Compound & System & Method & Remark & Result \\
\hline
amorphous InGaZnO4 of low density (5.24 g/cm³) & O atom (bonded to 3 Zn; 2.96 Å from the defect) at an O vacancy holding one H (charge +1; as H on metal; the missing O was bonded to 1 In, 1 Ga and 1 Zn; nearest metals Zn at 1.8 Å, In at 2.0 Å, Ga at 2.8 Å, Zn at 3.0 Å and Zn at 3.3 Å) & r2SCAN & such values missed their lab check; a learned potential made the glass; the structure isn't a minimum in HSE06; the sign means little, as η is near 1 & ¹⁷O quadrupolar coupling constant C_Q -3.16 MHz; asymmetry parameter η of the electric field gradient tensor 0.99 \\
amorphous In-Ga-Zn oxide (In:Ga:Zn = 4:2:3) & O atom (neighbours Ga at 1.87 Å (which has 4 O), In at 2.13 Å (4 O), In at 2.28 Å (6 O), In at 2.40 Å (6 O); H at 2.15 Å; 2.15 Å from the defect) at an O vacancy holding one H (charge -1; as H on metal; the missing O was bonded to 2 In and 2 Ga; nearest metals In at 1.5 Å, Zn at 1.7 Å, In at 2.3 Å, Ga at 2.8 Å and Ga at 3.7 Å) & HSE06 on r2SCAN geometries & such values missed their lab check; a learned potential made the glass; metals trap two of the electrons, and in HSE06 such forms are almost never as stable as charge +1 & ¹⁷O quadrupolar coupling constant C_Q 3.65 MHz; asymmetry parameter η of the electric field gradient tensor 0.83 \\
amorphous In-Ga-Zn oxide (In:Ga:Zn = 2:1:1) & O atom (bonded to 1 In, 1 Ga and 1 Zn at 1.83 to 2.08 Å) (the higher in coupling of 2 such), defect-free, quenched sample 5 & r2SCAN & such values missed their lab check; a learned potential made the glass & ¹⁷O quadrupolar coupling constant C_Q 5.35 MHz; asymmetry parameter η of the electric field gradient tensor 0.54 \\
amorphous In-Ga-Zn-O (In:Ga:Zn = 2:2:1) & O atom (bonded to 1 In, 1 Ga and 2 Zn at 1.86 to 2.16 Å), sample 8, generated by quenching, no defect introduced & r2SCAN with semicore states & such values missed their lab check; a learned potential made the glass & ¹⁷O quadrupolar coupling constant C_Q 2.76 MHz \\
amorphous In-Ga-Zn-O (In:Ga:Zn = 3:2:1) & O atom (bonded to 2 In and 2 Zn; 3.60 Å from the defect) at an O vacancy (charge +2; the missing O was bonded to 2 In, 1 Ga and 1 Zn; nearest metals Zn at 2.5 Å, In at 2.8 Å, Ga at 2.8 Å, In at 3.3 Å and In at 3.5 Å) & r2SCAN & such values missed their lab check; a learned potential made the glass; includes a lasting rearrangement of the glass & ¹⁷O quadrupolar coupling constant C_Q 2.10 MHz; asymmetry parameter η of the electric field gradient tensor 0.86 \\
indium gallium oxide (amorphous, 3 In per 1 Ga) & O atom (bonded to 4 In; 2.81 Å from the defect) at interstitial H (charge +1; as a hydroxyl; nearest metals In at 2.5 Å, In at 2.7 Å, In at 2.7 Å, In at 2.9 Å and In at 3.2 Å) & HSE06 on r2SCAN geometries & such values missed their lab check; a learned potential made the glass & ¹⁷O quadrupolar coupling constant C_Q 4.12 MHz \\
amorphous In-Ga-Zn-O (In:Ga:Zn = 1:2:1) & O atom (bonded to 1 In and 2 Ga at 1.86 to 2.16 Å) (the higher in coupling of 2 such), sample 4, generated by quenching, no defect introduced & HSE06 on r2SCAN geometries & such values missed their lab check; a learned potential made the glass & ¹⁷O quadrupolar coupling constant C_Q 6.07 MHz \\
indium zinc oxide (amorphous, 1 In per 5 Zn) & O atom (bonded to 1 In and 3 Zn; 2.89 Å from the defect) at interstitial H (charge -1; as a hydroxyl; nearest metals Zn at 2.3 Å, Zn at 2.3 Å, Zn at 2.6 Å, Zn at 2.7 Å and Zn at 2.9 Å) & HSE06 on r2SCAN geometries & such values missed their lab check; a learned potential made the glass; it may ionize in a larger cell; metals trap two of the electrons, and in HSE06 such forms are almost never as stable as charge +1; the sign means little, as η is near 1 & ¹⁷O quadrupolar coupling constant C_Q -1.29 MHz \\
amorphous In-Ga-Zn oxide (In:Ga:Zn = 3:1:2) & O atom (bonded to 2 In and 1 Zn at 1.94 to 2.06 Å), defect-free, quenched sample 1 & r2SCAN with semicore states & such values missed their lab check; a learned potential made the glass & ¹⁷O quadrupolar coupling constant C_Q 4.72 MHz \\
am-Ga$_{2}$O$_{3}$ & O atom (bonded to 3 Ga; 3.67 Å from the defect) at an O vacancy holding one H (charge -1; as H on metal; the missing O was bonded to 3 Ga; nearest metals Ga at 1.6 Å, Ga at 1.6 Å, Ga at 2.1 Å, Ga at 3.3 Å and Ga at 3.4 Å) & HSE06 on r2SCAN geometries & such values missed their lab check; a learned potential made the glass; metals trap two of the electrons, and in HSE06 such forms are almost never as stable as charge +1 & ¹⁷O quadrupolar coupling constant C_Q 6.14 MHz \\
amorphous Ga-Zn oxide (Ga:Zn = 1:1) & O atom (bonded to 1 Ga and 2 Zn; 3.69 Å from the defect) at an O vacancy holding two H (charge +2; as one H on metal and a hydroxyl; the missing O was bonded to 2 Ga and 1 Zn; nearest metals Ga at 1.7 Å, Ga at 2.1 Å, Zn at 2.2 Å, Zn at 3.3 Å and Zn at 3.5 Å) & HSE06 on r2SCAN geometries & such values missed their lab check; a learned potential made the glass & ¹⁷O quadrupolar coupling constant C_Q 4.99 MHz \\
amorphous In-Ga-Zn-O (In:Ga:Zn = 5:1:6) & O atom (bonded to 1 In and 2 Zn at 1.97 to 2.09 Å), sample 3, generated by quenching, no defect introduced & HSE06 on r2SCAN geometries & such values missed their lab check; a learned potential made the glass; the sign means little, as η is near 1 & ¹⁷O quadrupolar coupling constant C_Q 2.66 MHz \\